DFT results

In7Ga24VN32 [P-43m]; DFT-r2SCAN; enthalpy of formation: -0.48 eV per atom
In$_{31}$RuTe$_{16}$Se$_{32}$ (11$\bar{1}$) surface [Cm]; r2SCAN+rVV10; specific surface energy: 0.44 J m-2
Cu$_3$In (010) surface [Pmmn]; DFT-r2SCAN; WF: 4.36 eV
AgSn$_4$Se$_8$ [R$\bar{3}$m]; r2SCAN+rVV10; bulk elastic modulus: 40 GPa
LiY$_3$Zn$_2$ [P$\bar{3}$m1]; DFT-r2SCAN; volume per atom: 23.4 Å3/atom
Y$_2$Ni$_2$In [Cmmm]; DFT-r2SCAN; enthalpy of formation: -0.54 eV per atom
chalcopyrite AuInSe$_2$; r2SCAN+rVV10; volume per atom: 27.3 Å3/atom
ZnIn2GeN4 [I-42m]; derived from a search for surface states (r2SCAN) (remark: may differ on a face or cut of like energy); semilocal E$_g$(surface)/E$_g$(bulk): 86 %
AlGeTe [R$\bar{3}$m]; optB88-vdW; volume per atom: 28.9 Å3/atom
Mg2TiO4 [Cmmm]; r2SCAN+U; enthalpy of formation: -3.11 eV per atom; vs experiment: Mg2TiO4 (Fd-3m): formation enthalpy = -2163.3 kJ/mol (298 K)
Mn$_2$Fe$_3$Al$_4$ [P1]; DFT-r2SCAN; D$_{calc}$: 5.40 g/cc; formation energy with respect to competing phases: 43 meV/atom; crystal binding energy relative to isolated atoms: 4.10 eV per atom; DOS(E$_F$): 0.57 per eV per atom
Na$_3$LiWO$_5$ [P$\bar{1}$]; DFT-HSE06; computed smallest direct band-gap energy E$_g$,dir: 5.05 eV; computed E$_g$ (with SOC): 4.97 eV
Zr$_2$Cd [I4/mmm]; DFT-r2SCAN; shear modulus of elasticity: 33 GPa; tensile modulus: 88 GPa
Ta4CoBe [I422], (111) surface, no spin; DFT-r2SCAN; WF: 4.21 eV
PbSi$_7$ (210) surface [P$\bar{4}$3m]; DFT-r2SCAN; specific surface energy: 1.12 J m-2
Cs$_4$Ca$_3$Cl$_{10}$ [I4/mmm]; r2SCAN+rVV10; bulk elastic modulus: 25 GPa
ZrNbO$_4$F [Cc]; DFT-r2SCAN; shear modulus of elasticity: 51 GPa; tensile modulus: 129 GPa
Ti$_4$SiC$_3$ MAX phase, non-spin-polarized; DFT-r2SCAN; shear modulus of elasticity: 162 GPa; tensile modulus: 384 GPa
InGa$_2$P$_3$ [Cc]; DFT-HSE06; hole Fermi surface complexity factor (HSE06): 1.7; minimum effective mass of holes over all directions at the HSE06 level: 0.38 m0; largest principal hole effective mass (HSE06): 0.72 m0; HSE06 minimum direct VB1–VB2 splitting near the VBM: 0.02 eV; assured valence-band Fermi surface complexity factor N$_v$*K* from HSE06: 1.7; assured HSE06 hole DOS effective mass: 0.72 m0
Ni7GaSi16 [Fm-3m]; DFT-r2SCAN; D$_{calc}$: 4.72 g/cc; formation energy with respect to competing phases: 115 meV/atom; crystal binding energy relative to isolated atoms: 4.79 eV per atom; DOS(E$_F$): 0.24 per eV per atom
CdAlSbTe (11$\bar{2}$0) surface [R3m]; DFT-r2SCAN; specific surface energy: 0.41 J m-2
Ba$_2$MnRuO$_6$ [C2/m]; DFT-r2SCAN; computed smallest direct band-gap energy E$_g$,dir: 0.23 eV
Ba$_2$WO$_5$ [Pnma]; DFT-r2SCAN; shear modulus of elasticity: 48 GPa; tensile modulus: 122 GPa
ternary skutterudite Rh2Ge3S3 [R-3]; DFT-r2SCAN; D$_{calc}$: 6.00 g/cc; formation energy with respect to competing phases: -84 meV/atom; crystal binding energy relative to isolated atoms: 4.54 eV per atom; vs experiment: RhGe1.5S1.5 (alloy, skutterudite-type): density = 6.09 g/cm³ (298 K, X-ray diffraction)